Calculated properties

* amorphous InGaZnO4 (cooled at 270 K/ps), Zn atom (bonded to 4 O; to 5 O without the defect; 2.27 Å from the defect) at an O vacancy holding two H (charge +2; as one H on metal and a hydroxyl; the missing O was bonded to 1 In, 1 Ga and 2 Zn; nearest metals Ga at 1.8 Å, Zn at 2.1 Å, In at 2.3 Å, Zn at 2.5 Å and Zn at 3.3 Å): LAK on r2SCAN geometries (remark: such values missed their lab check; a learned potential made the glass) zinc-67 quadrupolar coupling C_Q -24.2 MHz